When Al1 Co2 Ga1 Hg2 Rh2 [No. 115] is calculated with SOGGA (remark: doubtful: it includes the strain energy of another functional's geometry), the energy of mixing from RhCoHgAl and RhCoHgGa in the F-43m structure is -1.303 meV/atom.